Computed values

the gas-phase ligand exchange BBr3 + SiCl(CH3)3 → BBr2Cl + SiBr(CH3)3 by ωB97X-D3(BJ) → length of the first reactant's boron–bromine bond undergoing reaction 1.89 Å, Mayer bond order of the first reactant's reacting boron–bromine bond 1.38, atomic charge of B in the first reactant from Hirshfeld population analysis 0.09 e, r(Si-Cl) for the reacting bond of reactant 2 2.08 Å, Mayer bond order in reactant 2 of the Si–Cl bond involved in the reaction 1.09, net atomic charge of Si in the second reactant from Hirshfeld analysis 0.39 e